DFT (r2SCAN) predicts that HfTiSiGe (#11) (+1.6% biaxial strain parallel to (001)) has a longest center-to-vertex distance in the Si coordination polyhedron of 2.847 Å and an ε⊥ (normal to the (001) plane) of -1.409 %.

DFT (PBEsol) predicts that ScHfIrCo (#216) has a DOS near EF (about ±0.2 eV) of 0.620 states/eV per atom, a Fermi-surface average of vF of 3.712 10⁵ m/s, a spin polarization near the Fermi level of 4.30 %, a Hill shear modulus of 67.41 GPa, a VRH-averaged elastic modulus E of 179.2 GPa and a stiffness matrix element C11 of 247.9 GPa.

DFT (PBEsol) predicts that lutetium oxide fluoride (#166) has a cell volume per atom of 12.3 A^3/atom.

MACE-MPA-0 (machine-learned potential) gives Cs5AuO2Se (P4/mmm) (remark: without LO-TO splitting) a maximum zone-center phonon frequency (no LO-TO splitting) of 508 cm^-1.

BEEF-vdW gives W3VS8 (P-6m2) (on the lattice of W3VSe8) a magnetic moment per atom of 0.08 μB per atom.

GW (G0W0 from PBE) predicts that alpha-trilithium nitride (+1.2% biaxial strain parallel to (0001)) has a calculated energy band gap of 1.71 eV. Experimentally, unstrained Li3N (P6/mmm) has a band gap of 2.2 eV (300 K).

DFT (PBEsol) gives IrCuHgGa (#119) a DOS near EF (about ±0.2 eV) of 0.368 states/eV per atom and a Fermi-surface average of vF of 6.363 10⁵ m/s.

DFT (PBEsol) gives Pb2MgMoO6 (C2/m) a conduction-band effective mass of 0.97 m₀.

WC predicts that Ni2CuAl (#123) has a cell volume per atom of 11.2 A^3/atom.

AFQMC gives CaInCl3 (#160) a crystal binding energy relative to isolated atoms of 3.736 eV per atom.

optB88-vdW predicts that SrV10O15 (#64) (+3% uniaxial strain parallel to [010]) has a calculated energy band gap of 0.00 eV.

SevenNet-0 (machine-learned potential) gives Cu2Al9 (#14) a lowest q = 0 optical phonon frequency ν_opt (minus sign if imaginary) of 54.37 cm^-1.

DFT (r2SCAN) gives PbGe3SSe3 (#8) (remark: doubtful: it relaxed to a cell whose proportions differ from the given one's by over 8%) a transverse sound velocity vt of the polycrystalline aggregate of 1.787 km s⁻¹ and a Debye temperature (elastic) of 202.7 K.

TPSS gives BaRuN3 (#12) (remark: doubtful: it includes the strain energy of another functional's geometry) a formation energy of -0.17 eV per atom.

DFT (PBEsol) gives UPtCu4 (#216) a Hill shear modulus of 73.38 GPa, a VRH-averaged elastic modulus E of 194.8 GPa, a stiffness matrix element C11 of 278.7 GPa, a stiffness matrix element C12 of 142.3 GPa, a stiffness matrix element C44 of 77.03 GPa and a Poisson's ratio νH in the Hill approximation of 0.327.

DFT (r2SCAN) predicts that Ba2LaIrO6 (#12) has a formation energy of -2.57 eV per atom.